We ran RPBE on r2SCAN geometries on one impact of a neutral 25 eV Ar atom on H/Si(111) at 1 ML on top Si sites with 5.2 H atoms per nm² swapped for F (incident along the normal, on a line that passes 1.28 Å from F 1.6 Å above the top and 1.25 Å from Si 0.1 Å below the top, slab at 0 K, at the moment of the greatest force on the projectile) (remark: not checked against measurements; one trajectory, not a mean) and found that its potential energy (relative to the slab at rest and the projectile far away) is 5.04 eV.